## orthorhombic ScAsS (Pnma, orthorhombic)
r2SCAN+rVV10 results
net magnetization: 0.00 μ_B/atom

## Sr2ZrSn(BO3)4 (R-3)
DFT-HSE06 results
enthalpy of formation: -2.78 eV per atom

## cubic ordered Zr0.25Ti0.75N (Pm-3m, cubic)
DFT-r2SCAN results
net magnetization: 0.00 μ_B/atom

## rhombohedral IrO3 (R-3c, rhombohedral), F_{i} defect
DFT-r2SCAN results
remark: with one O atom pushed out of its site, with the framework broken
Eb of one added F atom: -0.60 eV